DFT results

Formula, Space group, Case, Theory, Result
tetragonal Au₂CdSiS₄, I4̄2m, -, PET-MAD-S 1.6 (machine-learned potential), E_f -0.39 eV per atom
monoclinic PtZrSe₃Te, Pm, -0.75% [001] uniaxial strain, r2SCAN+rVV10, D(E) averaged from about 0.2 eV below to about 0.2 eV above EF 0.119 states/eV per atom; strain energy per atom 0.378 meV atom⁻¹; applied uniaxial stress (σ > 0 for tension) -0.638 GPa
2H-gallium(II) sulfide, -, "+1.5% strain along [112̄0], no Poisson relaxation", MS1, hole conductivity effective mass (directional harmonic mean) 0.574 m_e
trigonal CdPtF₆, P3̄1c, -, PBEsol, compression modulus 31 GPa
PtPdTe3Se, P3m1, -, PET-OMAD-S (machine-learned potential), Hill-averaged shear modulus GH 27.15 GPa; Hill Young's modulus EH 71.83 GPa; second-order elastic constant C11 132.9 GPa; second-order elastic constant C12 47.38 GPa; second-order elastic constant C13 50.97 GPa; second-order elastic constant C33 71.50 GPa
CaHfN2, Imma, C2/m order, PET-OMat-S (machine-learned potential), E_f -1.50 eV per atom
tetragonal Co₂PdNi₉, P4/mmm, -, AM05, D(E) averaged from about 0.4 eV below to about 0.4 eV above EF 1.374 states/eV per atom; spin polarisation of the electronic states near the Fermi level -68.77 %; maximum site-projected spin moment 1.756 μB
monoclinic C₁₈H₁₉F₂FeN₆O₃S₂, Cc, -, LDA, maximum site-projected spin moment 3.902 μB
Ta3MnIr4, Cmmm, -, r2SCAN, net spin moment 0.25 Bohr magnetons per atom
Nb3Te, Pm-3n, -, MS-B86bl, atomic volume 18.1 Å³ per atom
tetragonal Ag₃Hg₂In₃Se₈, P4̄, -, LDA, atomic volume 27.6 Å³ per atom
rhombohedral Li₂CaMgBr₆, R3, using the Li₂CaMgCl₆ cell parameters, HSE06, calculated E_gap 6.07 eV